In4N2PSb (P3m1), -3% biaxial strain in the (0001) plane by HSEsol (remark: doubtful) → elastic strain energy 16.86 meV/atom
rhombohedral InGeTe (R-3m), constrained to the InSnTe lattice by vdW-DF2 → D(E) averaged from about 0.2 eV below to about 0.2 eV above E_F 0.161 states/eV per atom
monoclinic InGa3P2Sb2 (C2) by r²SCAN → ΔE_f -0.32 eV atom⁻¹
rhombohedral Ga2Sc2AlN5 (R3m) by HSE → ΔE_f -1.08 eV atom⁻¹
tetragonal CaY2Pt2Au (I4mm) by HSE → cell volume per atom 22.1 Å³/atom
cubic Cu3RhAl4 (Im-3m) by r2SCAN-L (remark: doubtful: the cell and its end members may not have kept one structure) → energy of mixing ΔE_mix (reference states: RhAl and CuAl, both in space group Pm-3m) -52.97 meV/atom
Hf2CSn MAX phase (P63/mmc), +2.25% shear strain between [1-100] and [0001] by HSE → D(E) averaged from about 0.2 eV below to about 0.2 eV above E_F 0.287 states/eV per atom, elastic strain energy 2.942 meV/atom, shear stress component 2.398 GPa
LaPtGa3 (I4mm) by GGA-PBEsol → minimum optical phonon frequency ω_min at the Γ point (imaginary modes negative) 64.84 cm-1